Simulation summary

HSEsol+SOC predicts that the (112̄0) surface plane of BaPt₃ in #166 (film 9.1 angstroms in thickness) has a calculated E_gap of 0.0 eV.
rev-vdW-DF2 gives Ca₃PdIn₃Sn₂ in #189 a calculated E_gap of 0.0 eV.
r²SCAN+rVV10 gives the (010) surface plane of TaNiP in #62 (film 5.3 angstroms in thickness) a calculated E_gap of 0.0 eV.
AM05 predicts that Ag₅Cu in #38 has a calculated E_gap of 0.0 eV.
rev-vdW-DF2 predicts that Sb6Se4S2Te3 in P-1 has a calculated E_gap of 0.4 eV.
r²SCAN+rVV10 predicts that the (100) surface of TiIrCoGe in I-4m2 (3.8 Å film) has a calculated E_gap of 0.0 eV.
HSE06 predicts that Sc₅PS₄ in #71 has a calculated E_gap of 0.0 eV.
HSE06+D3(BJ) gives a 2D slab of ZrTaSnSe₆ in #8 (2 monolayers) a calculated E_gap of 0.0 eV.
HSE06 predicts that a (100) slab of YInGaN₃ (thickness: approx. 11 Å, indexing: ordered cell, substitution: P for outermost N) has a calculated E_gap of 0.6 eV.
HSE06 gives YAl₃N₄ in #221 a calculated E_gap of 2.8 eV.
LDA+SOC predicts that TiHf₅Zr₃ in #189 has a calculated E_gap of 0.0 eV.
HSE06 predicts that Ca2MgSbBi in Cmc21 has a calculated E_gap of 0.8 eV.
r2SCAN gives Ru₄Ga in #87 a calculated E_gap of 0.0 eV.
r2SCAN predicts that MnCo2Ni5 in Fmm2 has a calculated E_gap of 0.0 eV.
SOGGA gives the (010) surface plane of ScBi₂S₄Cl in #12 (film 9.8 angstroms in thickness) a calculated E_gap of 0.9 eV.
HSE06 gives NbBC in #187 a calculated E_gap of 0.0 eV.
HSEsol predicts that FrZnI3 in Cmc21 has a calculated E_gap of 4.0 eV.
HSE06 gives the (010) surface plane of HfZr₃Nb in #2 (film 21.0 angstroms in thickness) a calculated E_gap of 0.0 eV.
HISS gives the (11-20) surface of CsAgTeCl6 in P312 (10.4 Å film) a calculated E_gap of 3.3 eV.
r2SCAN gives a (110) film of TbPd2Sn (about 10 Å thick, with Pb for the outermost Sn) (remark: doubtful: the cell isn't fully relaxed) a calculated E_gap of 0.0 eV.
HISS gives the (112̄0) surface plane of MgCdZnSe₃ in #156 (film 8.3 angstroms in thickness) a calculated E_gap of 3.2 eV.
HSE06 predicts that La₃YSb₄ in #65 has a calculated E_gap of 0.0 eV.
DSH predicts that Cs2HfBr2Cl3I in Fmm2 has a calculated E_gap of 5.2 eV.
r2SCAN predicts that a (111) slab of tantalum dihydride (thickness ≈ 10 Å, N substituted for the outermost H) has a calculated E_gap of 0.0 eV.